First-principles data

r2SCAN meta-GGA predicts that Li2CrOF5 (Cm) has a lowest zone-center optical phonon frequency (negative if imaginary) of 107.4 cm^-1.
optB88-vdW predicts that Sb3As (R-3m) has a lowest zone-center optical phonon frequency (negative if imaginary) of 44.85 cm^-1.
DFT (PBEsol) predicts that Sr2ZnPAs (Cmc2_1, #36) has a lowest zone-center optical phonon frequency (negative if imaginary) of 76.36 cm^-1, a directionally averaged lattice thermal conductivity κL at 300 K of 1.912 W m-1 K-1 and an orientation-averaged phonon thermal conductivity at 300 K for isotopically pure material of 1.923 W m-1 K-1.
MACE-MPA-0 (machine-learned potential) predicts that TiMoVCrC2 (P4mm, #99) has a lowest zone-center optical phonon frequency (negative if imaginary) of 168.7 cm^-1.
r2SCAN meta-GGA gives Sn2Si3Ge5 (R3m, #160) (+2.25% shear strain between [0001] and [1-100]) a lowest zone-center optical phonon frequency (negative if imaginary) of 39.66 cm^-1.
SevenNet-0 (machine-learned potential) predicts that Sr3Bi2 (tristrontium dibismuthide) (P-3m1, #164) has a lowest zone-center optical phonon frequency (negative if imaginary) of 42.41 cm^-1.
HSE06 hybrid DFT gives CsLiSnBr4Cl2 (C2, #5) a lowest zone-center optical phonon frequency (negative if imaginary) of 25.13 cm^-1.
SOGGA predicts that GeSi10C (P3m1, #156) has a lowest zone-center optical phonon frequency (negative if imaginary) of 60.02 cm^-1.
PET-MAD-S 1.6+D3(BJ) (machine-learned potential) gives Sr3Al2O6 (tristrontium aluminate) (I4/mmm, #139) a lowest zone-center optical phonon frequency (negative if imaginary) of 103.2 cm^-1, a directionally averaged lattice thermal conductivity κL at 300 K of 9.271 W m-1 K-1, a κph(300 K) perpendicular to the c axis of 10.71 W m-1 K-1, a lattice thermal conductivity κL along c at 300 K of 6.385 W m-1 K-1 and an orientation-averaged phonon thermal conductivity at 300 K for isotopically pure material of 9.304 W m-1 K-1.
MEAM (force field) gives CoNi5 (P4/mmm, #123) a lowest zone-center optical phonon frequency (negative if imaginary) of 109.7 cm^-1.
MACE-MPA-0 (machine-learned potential) gives W2GaC (P6_3/mmc, #194) (at 4.5 GPa) a lowest zone-center optical phonon frequency (negative if imaginary) of 56.98 cm^-1.
DFT (PBEsol) predicts that Zr2Si3C5 (I-4m2, #119) has a lowest zone-center optical phonon frequency (negative if imaginary) of 50.27 cm^-1.
DFT (PBEsol) gives ScGaAlN3 (Imm2, #44) (at 7.5 GPa) a lowest zone-center optical phonon frequency (negative if imaginary) of 177.5 cm^-1, a directionally averaged lattice thermal conductivity κL at 300 K of 12.40 W m-1 K-1 and an orientation-averaged phonon thermal conductivity at 300 K for isotopically pure material of 12.44 W m-1 K-1.
r2SCAN meta-GGA gives SrRuO3 (SRO) (I4/mcm, #140) (+2% uniaxial strain along [001]) a lowest zone-center optical phonon frequency (negative if imaginary) of 26.90 cm^-1.
PET-OMat-S (machine-learned potential) gives Ni4Sn5Ge3 (P-43m) (+0.8% uniaxial strain along [001]) a lowest zone-center optical phonon frequency (negative if imaginary) of 35.89 cm^-1.
DFT (PBEsol) gives MgCdSn2Sb4 (I-4) a lowest zone-center optical phonon frequency (negative if imaginary) of 33.32 cm^-1.
DFT-LDA predicts that Al3BN2P2 (P-4m2, #115) has a lowest zone-center optical phonon frequency (negative if imaginary) of 161.6 cm^-1.
GFN1-xTB (tight binding) predicts that rhombohedral bismuth(III) telluride (-1.5% uniaxial strain along [11-20]) has a lowest zone-center optical phonon frequency (negative if imaginary) of 45.26 cm^-1.
PET-MAD-S 1.6 (machine-learned potential) predicts that In4GaP5 (I-4, #82) has a lowest zone-center optical phonon frequency (negative if imaginary) of 79.92 cm^-1.
DFT (PBEsol) predicts that ScAg5 (P-62m, #189) has a lowest zone-center optical phonon frequency (negative if imaginary) of 74.21 cm^-1, a phonon-induced electrical resistivity parallel to the basal plane at 300 K of 18.61 uOhm cm, a c-axis electron-phonon resistivity at 300 K of 10.90 uOhm cm, an electron-phonon coupling parameter of 0.318 and a mean free path le of conduction electrons at 300 K of 9.730 nm.
DFT (PBEsol) predicts that Ba3PtO4 (I4/mmm, #139) has a lowest zone-center optical phonon frequency (negative if imaginary) of 12.15 cm^-1, an average ε∞ of 5.668 and a static refractive index n(0) averaged over directions of 2.381.
r2SCAN meta-GGA gives MgCoSb (F-43m, #216) a lowest zone-center optical phonon frequency (negative if imaginary) of 188.2 cm^-1.
rVV10 gives ZrPt2SSe5 (P3m1, #156) (+2.25% uniaxial strain along [0001], other dimensions held) a lowest zone-center optical phonon frequency (negative if imaginary) of 21.74 cm^-1.
SevenNet-0 (machine-learned potential) predicts that NbNi2 (Cmcm, #63) (-0.8% biaxial strain in the (001) plane) has a lowest zone-center optical phonon frequency (negative if imaginary) of 94.90 cm^-1.
vdW-DF3-opt2 gives Sc3SnO (Pm-3m, #221) a lowest zone-center optical phonon frequency (negative if imaginary) of 149.5 cm^-1.
PET-OMat-S (machine-learned potential) predicts that Cs2ZnSiTe4 (I-42m, #121) has a lowest zone-center optical phonon frequency (negative if imaginary) of 27.55 cm^-1.
PET-MAD-S 1.6 (machine-learned potential) predicts that In6AlAs6Sb (R3m, #160) (at 4 GPa) has a lowest zone-center optical phonon frequency (negative if imaginary) of 22.02 cm^-1.
PET-OMAD-S (machine-learned potential) predicts that Mg3Hg2ZnS6 (P3m1, #156) (on the lattice of Cd3Hg2ZnS6) has a lowest zone-center optical phonon frequency (negative if imaginary) of 23.81 cm^-1.
DFT (PBEsol) gives Nb4B2SnAs (P-6m2, #187) a lowest zone-center optical phonon frequency (negative if imaginary) of 90.95 cm^-1, a phonon-induced electrical resistivity parallel to the basal plane at 300 K of 24.80 uOhm cm, a c-axis electron-phonon resistivity at 300 K of 26.32 uOhm cm, an electron-phonon coupling parameter of 0.284 and a mean free path le of conduction electrons at 300 K of 8.433 nm.
r2SCAN meta-GGA gives Ag2CaSrCl6 (R3, #146) a lowest zone-center optical phonon frequency (negative if imaginary) of 48.05 cm^-1, an average ε∞ of 3.092, a static refractive index n(0) averaged over directions of 1.758 and a birefringence (ne − no) of -0.003.
r2SCAN meta-GGA predicts that BeZn5S4Se2 (P3m1, #156) has a lowest zone-center optical phonon frequency (negative if imaginary) of 41.33 cm^-1, an average ε∞ of 5.612, a static refractive index n(0) averaged over directions of 2.369 and a birefringence (ne − no) of 0.016.
rigid-ion Morse (force field) gives Zn2SnSiO6 (R3) a lowest zone-center optical phonon frequency (negative if imaginary) of 135.0 cm^-1.